RPBE//rev-vdW-DF2 run on elementary step NH3* → NH2* + H* on C6H6-covered Mo(321) with 1.2 preadsorbed C6H6 per nm², supercell area of 1.67 nm² (remark: any barrier to entering the layer is left out) finished: energy of the transition state relative to the gas-phase reactant = 0.06 eV